Calculated properties

ThCr2Si2-type Ru2BaAs2; DFT-r2SCAN; r2SCAN resistivity of a square wire of width 8 nm at 300 K: 51.2 μΩ-cm
rhombohedral Zr2CTe2 in R-3m; DFT-r2SCAN; r2SCAN resistivity of a square wire of width 8 nm at 300 K: 84.6 μΩ-cm